| formula | system | method | remark | formation energy of the final state from the neutral dangling bond and gas-phase H2S [eV] |
|---|---|---|---|---|
| interface between SiO2 and Si(110) | Si dangling bond (backed by three Si, a centre of the Pb family) near the interface, 0.9 Å into the Si from interface 1, total charge 0, reaction: Si• + H2S → Si-SH + H | RPBE | one path at one site in one model; the bonds that change differ from those named; the released atom ends up bonded, not free; the products have a lower arrangement; not checked against measurements | 1.27 |
| threefold-coordinated Si atom with one dangling bond and three Si neighbours, near the interface between HfO2 and Si(001) | 0.7 Å into the Si from interface 2, the lower (001) face of Si against HfO2, total charge 0, reaction: Si• + H2S → Si-SH + H | HSE06 hybrid DFT | one path at one site in one model; the released atom ends up bonded, not free; not checked against measurements | -0.20 |